compound & space group & functional & result \\
\hline
GaIn₅La₆ & Cmmm & r²SCAN & states at the Fermi level per eV per atom of its element (La 5d) 0.56; states at the Fermi level per eV per atom of its element (La 4f) 0.056; states at the Fermi level per eV per atom of its element (In 5s) 0.034; states at the Fermi level per eV per atom of its element (In 5p) 0.20; states at the Fermi level per eV per atom of its element (Ga 4s) 0.035; states at the Fermi level per eV per atom of its element (Ga 4p) 0.23 \\
La2RuInC & P4/mmm & r²SCAN & states at the Fermi level per eV per atom of its element (La 5d) 0.39; states at the Fermi level per eV per atom of its element (La 4f) 0.087; states at the Fermi level per eV per atom of its element (Ru 4d) 0.63; states at the Fermi level per eV per atom of its element (In 5s) 0.054; states at the Fermi level per eV per atom of its element (In 5p) 0.49; states at the Fermi level per eV per atom of its element (C 2p) 0.17 \\
Mn2CoNi2PtAl2 & P-4m2 & r²SCAN & states at the Fermi level per eV per atom of its element (Mn 3d) 0.18; states at the Fermi level per eV per atom of its element (Co 3d) 0.13; states at the Fermi level per eV per atom of its element (Ni 3d) 0.27; states at the Fermi level per eV per atom of its element (Pt 5d) 0.21; states at the Fermi level per eV per atom of its element (Al 3p) 0.23 \\
Mn₅La₁₂C₁₅ & P6̄2m & r²SCAN & states at the Fermi level per eV per atom of its element (La 5d) 0.28; states at the Fermi level per eV per atom of its element (La 4f) 0.034; states at the Fermi level per eV per atom of its element (Mn 3d) 0.27; states at the Fermi level per eV per atom of its element (C 2p) 0.065 \\
La2TiIr3P4 & P-4m2 & r²SCAN & states at the Fermi level per eV per atom of its element (La 5d) 0.21; states at the Fermi level per eV per atom of its element (La 4f) 0.045; states at the Fermi level per eV per atom of its element (Ti 3d) 0.63; states at the Fermi level per eV per atom of its element (Ir 5d) 0.23; states at the Fermi level per eV per atom of its element (P 3p) 0.11 \\
Sn₃IrSr & I4mm & r²SCAN & states at the Fermi level per eV per atom of its element (Sr 4d) 0.22; states at the Fermi level per eV per atom of its element (Ir 5d) 0.38; states at the Fermi level per eV per atom of its element (Sn 5s) 0.052; states at the Fermi level per eV per atom of its element (Sn 5p) 0.26 \\
AlTi₂Zr & P4/mmm & r²SCAN & states at the Fermi level per eV per atom of its element (Zr 4d) 0.66; states at the Fermi level per eV per atom of its element (Ti 3d) 0.61; states at the Fermi level per eV per atom of its element (Al 3p) 0.15 \\
GaNb₅As₂ & I4/mcm & r²SCAN & states at the Fermi level per eV per atom of its element (Nb 4d) 0.62; states at the Fermi level per eV per atom of its element (Ga 4s) 0.015; states at the Fermi level per eV per atom of its element (Ga 4p) 0.12; states at the Fermi level per eV per atom of its element (As 4s) 0.011; states at the Fermi level per eV per atom of its element (As 4p) 0.080 \\
InPd₆Mg & P6̄m2 & r²SCAN & states at the Fermi level per eV per atom of its element (Pd 4d) 0.92; states at the Fermi level per eV per atom of its element (In 5s) 0.15; states at the Fermi level per eV per atom of its element (In 5p) 0.23 \\
Sc₂YTe₄ & Cmcm & r2SCAN+rVV10 & states at the Fermi level per eV per atom of its element (Y 4d) 0.43; states at the Fermi level per eV per atom of its element (Sc 3d) 1.40; states at the Fermi level per eV per atom of its element (Te 5s) 0.004; states at the Fermi level per eV per atom of its element (Te 5p) 0.059 \\
Ta6WRu5 & Immm & r²SCAN & states at the Fermi level per eV per atom of its element (Ta 5d) 0.82; states at the Fermi level per eV per atom of its element (W 5d) 0.20; states at the Fermi level per eV per atom of its element (Ru 4d) 0.76 \\
Fe₂CaAsP & I4mm & r²SCAN & states at the Fermi level per eV per atom of its element (Ca 3d) 0.083; states at the Fermi level per eV per atom of its element (Fe 3d) 0.24; states at the Fermi level per eV per atom of its element (As 4s) 0.005; states at the Fermi level per eV per atom of its element (As 4p) 0.035; states at the Fermi level per eV per atom of its element (P 3p) 0.037 \\
Ca4LaMg5 & P4/mmm & r²SCAN & states at the Fermi level per eV per atom of its element (Ca 3d) 0.79; states at the Fermi level per eV per atom of its element (La 5d) 1.42; states at the Fermi level per eV per atom of its element (La 4f) 0.12 \\
La4Ir3 & C2/m & r²SCAN & states at the Fermi level per eV per atom of its element (La 5d) 0.64; states at the Fermi level per eV per atom of its element (La 4f) 0.059; states at the Fermi level per eV per atom of its element (Ir 5d) 0.16 \\
AgCu₃ & Cmmm & r²SCAN & states at the Fermi level per eV per atom of its element (Cu 3d) 0.092; states at the Fermi level per eV per atom of its element (Ag 4d) 0.051 \\
Ga₃Ni₂Sc & P6/mmm & r²SCAN & states at the Fermi level per eV per atom of its element (Sc 3d) 0.58; states at the Fermi level per eV per atom of its element (Ni 3d) 0.49; states at the Fermi level per eV per atom of its element (Ga 4s) 0.018; states at the Fermi level per eV per atom of its element (Ga 4p) 0.24 \\
Am₄YN₅ & I4/m & r²SCAN & states at the Fermi level per eV per atom of its element (Y 4d) 0.19; states at the Fermi level per eV per atom of its element (Am 6d) 0.17; states at the Fermi level per eV per atom of its element (Am 5f) 1.58; states at the Fermi level per eV per atom of its element (N 2p) 0.16 \\
As₈Se₃ & R3̄m & r2SCAN+rVV10 & states at the Fermi level per eV per atom of its element (As 4s) 0.014; states at the Fermi level per eV per atom of its element (As 4p) 0.086; states at the Fermi level per eV per atom of its element (Se 4p) 0.026 \\
Y6GeAs5 & C2/m & r²SCAN & states at the Fermi level per eV per atom of its element (Y 4d) 0.20; states at the Fermi level per eV per atom of its element (Ge 4s) 0.002; states at the Fermi level per eV per atom of its element (Ge 4p) 1.23; states at the Fermi level per eV per atom of its element (As 4s) 0.002; states at the Fermi level per eV per atom of its element (As 4p) 0.25 \\
Co₂MgY₂ & Cmmm & r²SCAN & states at the Fermi level per eV per atom of its element (Y 4d) 0.79; states at the Fermi level per eV per atom of its element (Co 3d) 0.35 \\
MnGa5 & I4/mcm & r²SCAN & states at the Fermi level per eV per atom of its element (Mn 3d) 0.78; states at the Fermi level per eV per atom of its element (Ga 4s) 0.068; states at the Fermi level per eV per atom of its element (Ga 4p) 0.30 \\
PdNi₂Mg₂Sc₅ & P4/mbm & r²SCAN & states at the Fermi level per eV per atom of its element (Sc 3d) 0.81; states at the Fermi level per eV per atom of its element (Ni 3d) 0.20; states at the Fermi level per eV per atom of its element (Pd 4d) 0.095 \\
Sr3Au3Sn8 & C2/m & r²SCAN & states at the Fermi level per eV per atom of its element (Sr 4d) 0.26; states at the Fermi level per eV per atom of its element (Au 5d) 0.077; states at the Fermi level per eV per atom of its element (Sn 5s) 0.065; states at the Fermi level per eV per atom of its element (Sn 5p) 0.33 \\
MnPd6Cu2 & C2/m & r²SCAN & states at the Fermi level per eV per atom of its element (Mn 3d) 0.11; states at the Fermi level per eV per atom of its element (Pd 4d) 0.67; states at the Fermi level per eV per atom of its element (Cu 3d) 0.23 \\